First-principles data

According to r2SCAN, Ca₂Si₅N₈ [Cc] (remark: signs depend on the cell's orientation) has a piezoelectric coefficient d11 of 0.0 pC/N, a piezoelectric coefficient d12 of -0.1 pC/N, a piezoelectric coefficient d13 of -0.2 pC/N, a piezoelectric coefficient d15 of -0.5 pC/N, a piezoelectric coefficient d24 of 0.1 pC/N and a piezoelectric coefficient d26 of 1.0 pC/N.
At the r2SCAN level, zinc-blende BeSe [F-43m] (remark: signs depend on the cell's orientation) shows a piezoelectric coefficient d14 of -3.8 pC/N.
At the r2SCAN+U and HSE06 level, V₅CoO₁₂ [P1] (remark: signs depend on the cell's orientation) shows a piezoelectric coefficient d11 of -0.3 pC/N, a piezoelectric coefficient d12 of -1.4 pC/N, a piezoelectric coefficient d13 of 1.0 pC/N, a piezoelectric coefficient d14 of 0.3 pC/N, a piezoelectric coefficient d15 of -1.7 pC/N and a piezoelectric coefficient d16 of 0.1 pC/N.
At the r2SCAN+rVV10 and r2SCAN level, ZnSiSb₂ [I-42d] (remark: signs depend on the cell's orientation) shows a piezoelectric coefficient d14 of -0.7 pC/N and a piezoelectric coefficient d36 of -2.5 pC/N.
At the r2SCAN level, chalcopyrite AlAgS₂ (remark: signs depend on the cell's orientation) shows a piezoelectric coefficient d14 of 13.5 pC/N and a piezoelectric coefficient d36 of 4.9 pC/N.
At the r2SCAN+rVV10 and r2SCAN level, ZnAl2Te4 [I-4] (remark: signs depend on the cell's orientation) shows a piezoelectric coefficient d14 of 1.9 pC/N, a piezoelectric coefficient d15 of 0.5 pC/N, a piezoelectric coefficient d31 of 0.3 pC/N and a piezoelectric coefficient d36 of 2.5 pC/N.
According to r2SCAN+rVV10 and r2SCAN, AlGaZnTe₄ [I-4] (remark: signs depend on the cell's orientation) has a piezoelectric coefficient d14 of 1.4 pC/N, a piezoelectric coefficient d15 of 0.9 pC/N, a piezoelectric coefficient d31 of 0.7 pC/N and a piezoelectric coefficient d36 of 2.6 pC/N.
At the r2SCAN level, Zr2Pt2GaSb [I-42d] (remark: signs depend on the cell's orientation) shows a piezoelectric coefficient d14 of -2.8 pC/N and a piezoelectric coefficient d36 of -2.4 pC/N.